Simulation summary

DFT-r2SCAN predicts that the point defect Hf_Ti in orthorhombic TiWAl4 (Amm2, No. 38) (doped with 16.7% hafnium) has a N(E) within ~0.4 eV of E_F of 0.513 states/eV per atom.
AM05 gives Cu substituting for Co in FeCoB2 (I-4m2) (25% Cu) a N(E) within ~0.4 eV of E_F of 0.559 states/eV per atom, a DOS spin polarization near E_F of -38.74 %, a total magnetic moment per cell of 4.446 μ_B and a highest spin magnetic moment among all atomic sites of 1.152 μ_B.
DFT-PBEsol gives the point defect Re_Nb in monoclinic SbNbTe4 (P2/m, No. 10) (1 out of 4) a N(E) within ~0.4 eV of E_F of 0.512 states/eV per atom.
DFT (LDA) gives Sc substituting for Ca in CaCdPb (P-62m) (16.7% Sc) a N(E) within ~0.4 eV of E_F of 0.303 states/eV per atom.
DFT (LDA) predicts that the neutral point defect Cu_i in trigonal CdSiP2 (P3m1, No. 156) (36-atom supercell) has a N(E) within ~0.4 eV of E_F of 0.257 states/eV per atom.
DFT (LDA) predicts that rhombohedral In4GaSb5 (R3m, No. 160) (remark: doubtful) has a N(E) within ~0.4 eV of E_F of 0.043 states/eV per atom.
DFT-PBEsol gives the point defect C_N (site 3 of 4) in orthorhombic Ta5NbN6 (Pmm2, No. 25) (1 out of 12) a N(E) within ~0.4 eV of E_F of 0.236 states/eV per atom.
GFN1-xTB (tight binding) gives hexagonal MoNbSe4 (P-6m2, No. 187) a N(E) within ~0.4 eV of E_F of 0.553 states/eV per atom.
r2SCAN+D3(BJ) predicts that monoclinic NbMoS2Se2 (Pm, No. 6) has a N(E) within ~0.4 eV of E_F of 0.487 states/eV per atom.
DFT-PBE gives tetragonal CsK3Ta2Cl12 (P-4m2, No. 115) (remark: doubtful: the average over energy may be far from the value at the Fermi level itself, and can even change the other way) a N(E) within ~0.4 eV of E_F of 0.546 states/eV per atom.
DFT-PBEsol predicts that MgZnNi4O8 (I-4) has a N(E) within ~0.4 eV of E_F of 0.451 states/eV per atom, a DOS spin polarization near E_F of 78.95 % and a highest spin magnetic moment among all atomic sites of 0.732 μ_B.
WC gives the point defect Si_C (next to 6 Nb) in trigonal Hf3Nb3Al2C4 (P-3m1, No. 164) (1 out of 12) a N(E) within ~0.4 eV of E_F of 0.323 states/eV per atom.
rSCAN gives the point defect In_Ge (site 2 of 3) in monoclinic SnGe5Si2 (Cm, No. 8) (doped with 20% indium) a N(E) within ~0.4 eV of E_F of 0.311 states/eV per atom.
DFT-PBEsol gives triclinic TiTa2NbC4 (P-1, No. 2) a N(E) within ~0.4 eV of E_F of 0.319 states/eV per atom.
vdW-DF-cx gives hexagonal CaZn5 (P6/mmm, No. 191) (remark: doubtful) a N(E) within ~0.4 eV of E_F of 0.324 states/eV per atom.
DFT-PBE gives Mo substituting for Ti (site 2 of 2) in WTi3C4 (R-3m) (1 in 12) a N(E) within ~0.4 eV of E_F of 0.331 states/eV per atom.